- (101) surface of α-cristobalite SiO₂ with a single-silanol density of 4.9 nm⁻², surface O atom (bonded to Si, and to Ge of the adsorbate; 0.1 Å above the adsorbate-free surface's top heavy atom) beside the adsorbed product of the step O-Ge(OEt)3* + Sb(SiMe3)3 → O-Ge(OEt)2(Sb(SiMe3)2)* + SiMe3(OEt) (earlier: Ge(OEt)4 binds at O-H and loses OEt as EtOH), adsorbed at a surface density of 0.61 × 10¹⁴ per cm²: r2SCAN on r2SCAN+rVV10 geometries (remark: the product may have lower forms; less sure, as electrons probably drifted into a level that the hole pulls down) final-state Bader charge of O, including the core-hole charge -0.84 e
- (0001)-oriented α-Al₂O₃ with its surface hydroxylated to 15.3 bridging OH per nm², surface O atom (bonded to H and 2 Al, and to Al of the adsorbate; donating 2 H bonds to O; 0.1 Å above the adsorbate-free surface's top heavy atom) beside intact adsorbed AlH3(NMe3), adsorbed at a surface density of 0.73 × 10¹⁴ per cm²: r2SCAN on r2SCAN+rVV10 geometries atoms-in-molecules (AIM) charge on O in the ground state -1.56 e, final-state Bader charge of O, including the core-hole charge -0.98 e
- cubic O₃Y₂, N_O–Si_Y complex, net charge 0, at the Y lattice position having 6 O atoms 2.25 to 2.33 Å away: DFT (r2SCAN) avg. Bader charge (2 O sites, 3.6 Å from defect center) -1.46 e, Y Bader charge (one atom, 3.7 Å from the defect center) 2.19 e, O Bader charge (one atom, 3.8 Å from the defect center) -1.47 e, O Bader charge (one atom, 3.9 Å from the defect center) -1.46 e, Y Bader charge (one atom, 4.9 Å from the defect center) 2.19 e, O Bader charge (one atom, 5.0 Å from the defect center) -1.45 e
- monoclinic HfO₂, F_O–Y_Hf complex, net charge 0, at the O lattice position having 3 Hf atoms 2.04 to 2.14 Å away: DFT (r2SCAN) O Bader charge (one atom, 3.1 Å from the defect center) -1.30 e, avg. Bader charge (2 O sites, 3.3 Å from defect center) -1.35 e, O Bader charge (one atom, 3.4 Å from the defect center) -1.35 e, O Bader charge (one atom, 3.5 Å from the defect center) -1.30 e, avg. Bader charge (2 O sites, 3.6 Å from defect center) -1.33 e, O Bader charge (one atom, 4.8 Å from the defect center) -1.34 e
- La₂O₃(0001) (hexagonal, hydroxylated, 10.0 OH/nm²), surface O atom (bonded to 2 H and 2 La; donating 2 H bonds to O; 0.3 Å above the adsorbate-free surface's top heavy atom) beside reacted HCl (split into Cl (on La) and H (on O)), adsorbed at a surface density of 0.83 × 10¹⁴ per cm²: r2SCAN on r2SCAN+rVV10 geometries (remark: one of several forms of this termination; the surface is metastable, as it has a lower form; other products may be lower; a little less sure, as it converged slowly) final-state Bader charge of O, including the core-hole charge -0.86 e
- OH-terminated m-ZrO₂(1̄11) (4.5 bridging OH nm⁻²), surface O atom (bonded to 3 Zr, and to Zr of the adsorbate; 1.0 Å below the adsorbate-free surface's top heavy atom) beside the adsorbed product of the step O-Zr(NMe2)3* → O-Zr(NMe2)(NMeCH2)* + HNMe2 (earlier: Zr(NMe2)4 binds at O-H and loses NMe2 as HNMe2), adsorbed at a surface density of 0.75 × 10¹⁴ per cm²: r2SCAN on r2SCAN+rVV10 geometries (remark: the product may have lower forms) atoms-in-molecules (AIM) charge on O in the ground state -1.34 e, final-state Bader charge of O, including the core-hole charge -0.84 e
- ordered Hf₀.₅Zr₀.₅O₂ [Pc], N_O–Ta_Hf complex, polar orthorhombic phase, Hf and Zr in alternate (001) planes, charge -2, on the O site with 2 Hf at 2.13 to 2.25 Å and 2 Zr at 2.13 to 2.26 Å, atom: O with 1 Hf at 2.04 Å, 1 Ta at 2.12 Å, 2 Zr at 2.16 to 2.62 Å, 2 O at 2.49 to 2.56 Å and 1 N at 2.63 Å, 2.1 Å from the defect: DFT (r2SCAN) QTAIM atomic charge of O in the ground state -1.33 e, shift in the QTAIM atomic charge of O from its value in the defect-free crystal -0.01 e